Simulation summary

According to r2SCAN meta-GGA, NiAl (CsCl prototype), Σ5 (210)[001] symmetric tilt grain boundary, interstitial O (one solute atom per 0.73 nm²) (remark: not checked against measurements; the host has moments that may be an artifact) has an effect of solute on work of separation, per solute atom, Rice-Wang (positive = cohesion-enhancing, negative = embrittling), without solute rearrangement to other surface sites of -0.82 eV, a Δ(2γ_int), solute left at its as-cleaved site of -0.18 J m-2 and an EFS^seg (interstitial site in bulk NiAl, solute unmoved by the cleavage, negative = binding) of -3.04 eV. At the r2SCAN meta-GGA level, O diffusion along the coincidence interface of Rh(111) with O-terminated α-quartz SiO2(0001) (matched at 13:4 surface cells, rotated by 13.9°, SiO2 strained by -1.5% and -1.5%) (remark: this method missed its lab check; an idealized interface) shows a segregation energy from the Rh lattice interior, most stable bulk site as reference (negative = stable segregation) of -2.04 eV. At the ωB97M-V/SMD//B3LYP-D4 level, the 1st TS of In-As scission in InAs wet etching (etchant HBr, water solvent, cluster model In(OH)₂(H₂O)-AsH₂) (3 further explicit waters, etchant at 1 mol/L, its parts already together, a path on which the metal first binds the new group; at this point: In-Br forms) shows a Wiberg bond index of the In–As bond to the leaving group of 1, a net atomic charge of the indium centre from intrinsic atomic orbitals of 1.22 e, a net atomic charge of the leaving As from IAO population analysis of -0.09 e and a Wiberg index for the partially formed In-Br bond of 0.27. At the r2SCAN-D4/SMD//B3LYP-D4 level, the aqueous oxidation of the Ge-Si bond of GeF3-SiH3 (a cluster model of SiGe) by HO2⁻ (3 further explicit waters, etchant at 1 mol/L, multistep oxidation) (remark: this method missed its lab check) shows a relative Gibbs energy of the pre-reactive complex (25 °C, separated reactants as zero) of 22.7 kJ/mol, a ΔG(separated reactants → intermediate) for bond cleavage without replacement at 25 °C of -127.7 kJ/mol, a Gibbs energy of the second transition state relative to the separated reactants (Ge-O forms and O-O breaks, 25 °C) of -105.0 kJ/mol and a Gibbs free energy of the product complex relative to the separated reactants at 25 °C of -517.4 kJ/mol. According to transition-state theory with Eckart tunneling on CCSD(T)//ωB97X-D3(BJ), the reaction of RhCl(CO)₂ with SiH₂Cl₂ to form Rh(SiHCl₂)(CO)₂ and HCl in the gas phase (remark: not checked against measurements; a lower saddle may exist; its basis overbinds saddles with such heavy atoms, so the barrier is probably too low) has a log10 k at 100 °C (high-pressure limit, k in cm³ molecule⁻¹ s⁻¹) of -14.7, a log10 k at 200 °C (high-pressure limit, k in cm³ molecule⁻¹ s⁻¹) of -14.7, a log10 k at 300 °C (high-pressure limit, k in cm³ molecule⁻¹ s⁻¹) of -14.6 and a log10 k at 400 °C (high-pressure limit, k in cm³ molecule⁻¹ s⁻¹) of -14.6. According to HSE06 hybrid DFT, an interstitial O2 molecule in amorphous In-Ga-Zn oxide (In:Ga:Zn = 3:2:1) (at a site beside a void where it rests at charge 0 as a triplet O2 molecule, with O bonded to In at 2.50 Å, and O bonded to no metal) (remark: a learned potential made the glass; not checked against measurements, and a related check on crystals missed; one site in one model) has an effective correlation energy U_eff of 0.67 eV. At the DD-PBE0 level, interstitial H in amorphous In-Ga-Zn oxide (In:Ga:Zn = 2:1:1) (171-atom sample no. 1, Fermi level at the conduction band minimum, against ½H2) (remark: a learned potential made the glass; the activation energy is too high, to judge by measurements) shows an E_f + Em (lowest formation energy, long-range migration barrier), q = +1 of 0.48 eV. According to ωB97X-D3(BJ), gaseous GaMe3(CO)⁻ (doublet, anion of: carbonyltrimethylgallium) has an E_ZPE of 3.046 eV. At the r2SCAN-D4//ωB97X-D3(BJ) level, gaseous GeI4 (name: germanium tetraiodide) (remark: this method's mean absolute error is over its lab check's limit) shows a vertical ionization energy of 8.88 eV. At the B2GP-PLYP-D3(BJ)//ωB97X-D3(BJ) level, S⁻ production by DEA to gas-phase WO₂S with WO₂ as the neutral fragment (remark: not checked against measurements) shows a thermochemical reaction threshold ΔE(0 K) of 2.65 eV. At the DFT-LDA level, rock salt Zn0.67Mg0.33O with uncompensated vacancies on 6.25% of the O sites (stress-free, one quasi-random Zn32Mg16O45 cell) (remark: not checked against measurements) shows an a-axis lattice constant of 4.185 Å. At the B2GP-PLYP-D3(BJ)//ωB97X-D3(BJ) level, the reaction WCl₅(NH₂)(g) + e⁻ → WCl₅⁺(g) + NH₂(g) + 2e⁻ (remark: not checked against measurements) shows a thermochemical reaction threshold ΔE(0 K) of 10.87 eV. At the ωB97M-V/SMD//B3LYP-D4 level, the fourth transition state in the aqueous cleavage of the Ge-O bond of GeCl2(OH)-OGeH3 (a cluster model of GeO2) by OH⁻ (3 further explicit waters, etchant at 1 mol/L, associative path; at this point: Ge-O breaks) shows a Wiberg bond index of the Ge–O bond to the leaving group of 0.08, a net atomic charge of the germanium centre from intrinsic atomic orbitals of 1.46 e and a net atomic charge of the leaving O from IAO population analysis of -0.86 e. At the transition-state theory on r2SCAN+rVV10 level, the reaction Mo(PhEt)* + H2 → Mo(H2)* + PhEt (with further changes of bonds, with the co-reactant's H-H bond parted) on amorphous Si3N4 with 4.3 NH2 and 4.3 NH per nm², carrying the product of Mo(PhEt)2 → Mo(PhEt)* + PhEt (1.16 nm² cell, gas at 10 Pa) (remark: not checked against measurements; a lower path may exist; its edge-sharing tetrahedra may be unusually reactive; one patch of a glass that a learned potential made; other bonds change too; the precursor's own reaction is doubtful; the saddle covers only part of the step; the slab has a lower form) shows a log10 of the net rate per site in s⁻¹ at 150 °C, ignoring competing reactions of -14.7, a log10 of the net rate per site in s⁻¹ at 250 °C, ignoring competing reactions of -11.2, a log10 of the net rate per site in s⁻¹ at 350 °C, ignoring competing reactions of -8.9 and a log10 of the net rate per site in s⁻¹ at 450 °C, ignoring competing reactions of -7.2. According to LAK on r2SCAN geometries, an O atom (bonded to 2 In, 1 Ga and 1 Zn at 1.94 to 2.20 Å) in non-crystalline InGaZnO₄ (defect-free, quenched sample 5) (remark: such values missed their lab check; a learned potential made the glass) has a ¹⁷O quadrupolar coupling constant C_Q of -1.91 MHz. According to HSE06 (partly with r2SCAN force constants) + T-matrix and Boltzmann transport, platinum incorporated on the carbon sublattice in β-SiC (charge +2, no free-carrier scattering) (remark: the same calculation in r2SCAN missed its lab check on dopants that give free carriers; the defect's scattering is probably a little low; rough, as it's largely extrapolated to long waves; from a small supercell, whose images affect the defect strongly) has a phonon thermal conductivity at 300 K and a defect density of 1 × 10²¹ cm⁻³ of 40.2 W/(m·K). At the ωB97M-V//r2SCAN+rVV10 level, the reaction O-Hf(NEtMe)3* + MeNH2 → O-Hf(NHMe)(NEtMe)2* + HNEtMe (co-reactant's ligand exchange; following O-H* + Hf(NEtMe)4 → O-Hf(NEtMe)3* + HNEtMe; the grafted Hf is bonded to one O and one OH of the surface) on α-cristobalite SiO₂(101) surface with a single-silanol density of 4.9 nm⁻² (1.63 nm² cell) (remark: not checked against measurements; includes a rearrangement after desorption; other bonds change too) shows a desorption energy of the gas-phase product of -0.46 eV. At the r2SCAN+rVV10 level, a short-circuited metal-insulator-metal stack of hexagonal wurtzite AlN(0001) with SrO-terminated SrVO₃(001) on both sides (8 cation planes thick, cubic perovskite SrVO3 strained to fit the film, single domain) (remark: the same calculation in HSE06 missed its lab check; an electrode reconstructed; an interface reacted; sensitive to spin; a band edge is near the Fermi level in r2SCAN+rVV10, so carriers may spill into the film) shows a Schottky barrier for electrons ΦBn (P away from the contact) of 4.59 eV, an electron Schottky barrier height with polarization pointing toward the interface of 0.17 eV, a p-type Schottky barrier with polarisation pointing away from the interface of 0.17 eV and a Φp (P pointing toward the interface) of 4.59 eV. At the GGA-PBEsol level, the W/TaN/W sandwich with bcc (110) leads and ~10 Å of melt-quenched TaN (the lowest in energy of 3 small samples, listed from the bottom up, close-packed rows parallel) (remark: the same calculation in r2SCAN missed its lab check; a learned potential made the glass) shows an unrelaxed work of separation at the weakest rigid cut of 5.38 J m-2, a relaxed work of separation at the weakest rigid cut of 3.64 J m-2, a rigid work of separation between the lower W and the TaN of 5.97 J m-2 and a rigid W_sep between the TaN and the upper W of 5.99 J m-2. At the RPBE//rev-vdW-DF2 level, the reaction Co(Me-amd)2* + H* → Co(Me-amd)* + HMe-amd* on Si-terminated CoSi2(111) (HMe-amd: N,N'-dimethylacetamidine, Me-amd: N,N'-dimethylacetamidinate) (remark: this method puts whole depositions too far uphill) shows a ΔrE for separately adsorbed species of -1.32 eV. At the ωB97M-V//ωB97X-D3(BJ) level, the gas-phase EI fragmentation pathway MoO₂H₂ + e⁻ → MoO₂H + H⁺ + 2e⁻ (remark: not checked against measurements) shows a thermochemical reaction threshold ΔE(0 K) of 16.43 eV. According to HISS, H interstitial in amorphous In-Ga-Zn-O (In:Ga:Zn = 3:1:2) (168-atom sample no. 7, Fermi level at the conduction band minimum, against ½H2) (remark: a learned potential made the glass; the activation energy is too high, to judge by measurements) has an E_f + Em (lowest formation energy, long-range migration barrier), q = +1 of 0.45 eV. According to transition-state theory on rev-vdW-DF2//r2SCAN+rVV10, the reaction Ru(tmm)(CO)3 → C7H5O3Ru* + H* (by C-H scission; Ru(tmm)(CO)3 = tricarbonyl(trimethylenemethane)ruthenium) at a full inhibitor layer of ethanol (bound by EtOH → C2H5O* + ½ H2; 5.9 per nm²), less one molecule per cell, on pristine Mo(110) (1.54 nm² cell, gas at 10 Pa) (remark: not checked against measurements; a lower path may exist; from a constrained structure, not a true saddle; the inhibitors move aside, over an unknown barrier; the reference layer relaxed to a lower form; the top may be a constrained point on the way into the layer; with estimated vibrations) has an activation energy for reaction out of the adsorbed state from the Arrhenius equation at 250 °C of 1.01 eV, a log10 of the forward rate constant from the adsorbed state (s⁻¹) at 250 °C of 4.2, a log10 kr (reverse reaction, kr in s⁻¹) at 250 °C of 2.8 and a log10 of the probability of reaction per gas-surface collision at 250 °C of -13.0. According to r2SCAN on PBEsol geometries, disorder due to antisite defects in TiSi (Pnma) (long-range order parameter 0.50, where 1 is ordered and 0 random) (remark: run without spin, though such a defect may be magnetic; the lattice partly rebuilt itself on relaxing; a cell changed shape, which a film might not allow) has a DOS at EF of 0.62 states/(eV atom) and an excess energy per atom over the defect-free crystal of 0.390 eV/atom. At the transition-state theory on r2SCAN+rVV10 (no better than guessing on published processes) level, the initial uptake of tricarbonyl(trimethylenemethane)ruthenium after the inhibitor (dimethylamino)trimethylsilane (100 Pa; a full layer wherever it stays) on Cu₂O(100) model of Cu native oxide with 5.6 bridging OH nm⁻² compared with amorphous SiO₂ with 4.1 OH nm⁻² (precursor at 10 Pa) (remark: this method missed its lab check on sticking probabilities; first steps on ideal surfaces, not a film's selectivity; one patch of a glass that a learned potential made; the limits are for a further step that takes 1 s or no time; the reference surface relaxed to a lower form; the slab has a lower form; this approach missed its lab check on selectivity; uptake on SiO2 is rough; uptake on oxidised Cu may be too low) shows a lower-bound estimate of the decadic logarithm of the uptake-rate ratio of oxidised Cu to SiO₂ at 150 °C of -12.0, a lower-bound estimate of the decadic logarithm of the uptake-rate ratio of oxidised Cu to SiO₂ at 250 °C of -9.5, an upper limit of log10 of the uptake rate on oxidized Cu over that on SiO₂ at 150 °C of -8.4 and an upper limit of log10 of the uptake rate on oxidized Cu over that on SiO₂ at 250 °C of -4.6. According to r2SCAN+rVV10, the band of the Ge-H stretch of GeH bonded to Ge and two Si (one mode per cell) at the reacting site after the step GeH4(g) → GeH3* + H* (at the two atoms of one dimer (bare Ge and bare Ge)) on (2×1) Si(001) with H termination everywhere else (2.4 nm² cell) (remark: the product may have lower forms) has a harmonic frequency of 2063 cm^-1, an anharmonic wavenumber estimated from a Morse potential of 1982 cm^-1 and a harmonic frequency with H replaced by D of 1469 cm^-1. At the CCSD(T)//ωB97X-D3(BJ) level, dissociative electron attachment to gas-phase VOCl yielding VO⁻ + Cl (remark: not checked against measurements; some of this molecule's thresholds have a large triples correction; spin-contaminated) shows a thermochemical reaction threshold ΔE(0 K) of 3.25 eV. At the r2SCAN meta-GGA level, polar orthorhombic (Pca21) HfO2 with Sc on 12.5% of the cation sites and compensating vacancies on 3.12% of the O sites ((001) film at -2% biaxial strain, one quasi-random Hf28Sc4O62 cell) (remark: not checked against measurements) shows a direction-averaged clamped-strain static permittivity of 20.6, a static dielectric constant normal to the film at fixed strain of 23.5, an average high-frequency dielectric constant ε∞ of 4.66, an εa at fixed strain (static, long axis) of 18.2, a κ along b (static, fixed strain) of 20.2 and a static relative permittivity εr along the polar c-axis at constant strain of 23.5. At the r2SCAN meta-GGA level, a-SiO₂/a-InGaZnO₄ interface with a nearby oxygen vacancy (1.2 Å into the amorphous InGaZnO4 from interface 2, at a site bonded to 3 In) (remark: one site in one model; one charge is only metastable; the glass itself may hold the carrier; an unsure charge correction; the same calculation in HSE06 missed its lab check) shows a trap energy ET − EV for the 0/-1 transition, with respect to the a-InGaZnO₄ valence band of 2.47 eV. At the HSE06-D3//r2SCAN+rVV10 level, MeSO3H adsorbed on hydroxylated monoclinic HfO2(-111), with 2.3 terminal OH and 2.3 bridging OH per nm² (coverage 0.76 per nm², reacted: split into CH3SO3 (on Hf) and H (on O), 1 O-H bond opened) (remark: not checked against measurements; other products may be lower) shows an energy change on reactive adsorption of the gas-phase molecule (negative if exothermic) of -2.62 eV. At the HSE06 on r2SCAN geometries level, the growth-type intrinsic stacking fault (I1) on (0001) in AlN (P6₃mc) (under 2% compressive biaxial strain in the plane) shows an electron potential-energy step across the fault, towards the cation face of -0.229 eV. According to r2SCAN meta-GGA, P on Si's site in ZrSiO4 (I41/amd) has a number of singly occupied orbitals in the +1 charge state of 0.0, a number of singly occupied orbitals in the 0 charge state of 1 and a number of singly occupied orbitals in the -1 charge state of 0.0.